Simulation summary

formula & method & Hirshfeld charge of Mo in the first reactant [e] & reacting I-H bond distance in reactant 2 [angstrom] & I–H Mayer bond order in the second reactant (reacting bond) & Hirshfeld (stockholder) charge of iodine in the second reactant [e] \\
\hline
vapor-phase oxidative addition (OA) step MoI$_4$ + HI → MoHI$_5$ & ωB97X-D3(BJ) & 0.34 & 1.61 & 0.99 & -0.06 \\